isolated Cu adatom at the A-type step (square microfacet) of Rh(111); transition-state theory on RPBE with PBEsol's prefactor (remark: the same calculation in r2SCAN+rVV10 missed its lab check on barriers; only a scale, as the barrier is under 3 kT); rate per path of hopping on the terrace (250 °C): 2.3e+11 s⁻¹; rate per path of hopping on the terrace (400 °C): 3.7e+11 s⁻¹
single Ir adatom at an Si-substituted B-type step of Ir(111), with every second edge atom replaced by Si; transition-state theory on PBEsol with r²SCAN+rVV10's prefactor (remark: the same calculation in r2SCAN+rVV10 missed its lab check on barriers; the adatom is metastable, as it's lower once it enters or rearranges the surface; the added element's arrangement is assumed); rate per path of hopping on the terrace (25 °C): 230000 s⁻¹; rate per path of hopping on the terrace (100 °C): 6.1e+06 s⁻¹; rate per path of hopping on the terrace (250 °C): 2.6e+08 s⁻¹; rate per path of hopping on the terrace (400 °C): 2e+09 s⁻¹